Simulation summary

rearranged bare (0001)-oriented beta-Si3N4 surface that has adsorbed 6.0 × 10¹⁴ HF molecules/cm², 1.50 nm² surface cell | r²SCAN+rVV10 (remark: a rebuilt layer, which a real surface needn't reach; from a provisional projection) | mean ICOHP in the starting surface of the silicon–nitrogen back bonds that remain intact, surface Si subsequently bonded to 1 added F -8.46 eV | mean ICOHP of remaining silicon–nitrogen back bonds after the modification at surface Si attached to 1 added F -8.39 eV
ZrN(100) surface carrying 1.2 adsorbed chlorine atoms per nm², with no adsorbates beforehand, 0.84 nm² surface cell | r²SCAN+rVV10 (remark: from a provisional projection) | mean ICOHP in the starting surface of the zirconium–nitrogen back bonds that remain intact, surface Zr subsequently bonded to 1 added Cl -3.68 eV | mean ICOHP of remaining zirconium–nitrogen back bonds after the modification at surface Zr attached to 1 added Cl -3.34 eV